First-principles data

1. Au4Al in #198, (001) surface plane, film thickness 6.9 Å: HSE06 calculated band gap Eg 0.00 eV [measured: bulk Au4Al (P213): band gap 0 eV (a metal, no gap)]
2. AuSn4Sb in #15, (001) surface plane, film thickness 8.8 Å: r2SCAN calculated band gap Eg 0.00 eV
3. TiSnSe2Te2 in #10: HSE03+SOC calculated band gap Eg 0.00 eV
4. Cs2GaH4F in #123: DD-r2SCANH calculated band gap Eg 3.18 eV
5. In2B2As3Sb in #8, (010) surface plane, film thickness 5.6 Å: EV93 calculated band gap Eg 0.00 eV
6. Rh4Pd, (001) slab, slab thickness ca. 14 Å, Miller indices {110} in the underlying cubic lattice, Ir substitution at the outermost Rh positions: HSE06 calculated band gap Eg 0.00 eV
7. Y2NiZn, (110) slab, about 10 Å thick, with scandium in place of the outermost yttrium: r2SCAN calculated band gap Eg 0.00 eV
8. KAgF5 in C2/m, (100) surface, 8.5 Å film: mBEEF calculated band gap Eg 0.00 eV
9. Sn5CdTe6 in #12: PBEsol calculated band gap Eg 0.00 eV
10. MgNbCo2 in #123: HSE06 calculated band gap Eg 0.00 eV
11. WPt5Zn4 in #123, (101) surface plane, film thickness 5.5 Å: r2SCAN calculated band gap Eg 0.00 eV
12. Ga5P2AsSb2 in #44, (100) surface plane, film thickness 8.1 Å: HISS calculated band gap Eg 1.44 eV
13. FeCoNi in #62, (001) surface plane, film thickness 14.9 Å: PBEsol calculated band gap Eg 0.00 eV
14. Mg4ZnHg3F8 in #166: HSE06 calculated band gap Eg 0.00 eV
15. MoGe2O6 in C2/c: HSE06 calculated band gap Eg 1.72 eV
16. Heusler YAu2In in #225, (110) surface plane, film thickness 7.3 Å: PBEsol calculated band gap Eg 0.00 eV